| Formula | Case | Method | Remark | Result |
|---|---|---|---|---|
| methyl-terminated OSG (SiCOH) with Me/Si ≈ 0.67 (Si27C18O45H54 cell) | reaction Si-O + H2 → Si-H + H-O of one molecule with one Si-O bond, at one 1.61 Å bond picked as typical, with the attacked Si bonded to 4 O, and the leaving O to 2 Si at an angle of 145° to the bond | r²SCAN on r²SCAN+rVV10 geometries | barely checked against measurements; the glass is a bond-switching model; probably about 0.2 eV too low, to judge by coupled cluster on molecules | transition-state energy (relative to the free gas and the empty glass) 2.77 eV; activation barrier (from the molecule's lowest state beside the bond) 2.80 eV |
| Si0.5Ge0.5(100)-(2×1), with one H on each dimer atom | surface Ge atom (bonded to H and 2 Ge, and to Sn of the adsorbate; 0.1 Å above the adsorbate-free surface's top heavy atom) beside reacted Sn(NMe2)4 (split into C6H18N3Sn (on Ge) and C2H6N (on Si)), coverage 0.82 per nm² | r²SCAN+rVV10 | one random arrangement of the alloy; other products may be lower | bond length Ge-H 1.56 Å; bond length Ge-Ge 2.45 Å; bond length Ge-Sn (to the adsorbate) 2.65 Å |
| wurtzite ZnO with Al on 12.5% of the cation sites and compensating vacancies on 6.25% of the cation sites | stress-free, one quasi-random Zn39Al6O48 cell, single domain | LDA | not checked against measurements | piezoelectric constant e33 1.34 C/m²; piezoelectric constant e31 -0.67 C/m²; piezoelectric constant e15 -0.48 C/m²; piezoelectric constant e31,f of a clamped film -1.35 C/m² |
| clean Mo(110) surface | reaction Si(NCO)4 → Si(NCO)3* + NCO*, 1.12 nm² cell, gas at 10 Pa | transition-state theory on optB88-vdW//r²SCAN+rVV10 | r2SCAN+rVV10 missed its lab check on sticking probabilities; the product can fall back, so it assumes a further step that takes 1 s | log10 of the net rate per site in s⁻¹, ignoring competing reactions (150 °C) -1.4; log10 of the net rate per site in s⁻¹, ignoring competing reactions (250 °C) -1.0; log10 of the net rate per site in s⁻¹, ignoring competing reactions (350 °C) -0.8; log10 of the net rate per site in s⁻¹, ignoring competing reactions (450 °C) -0.6 |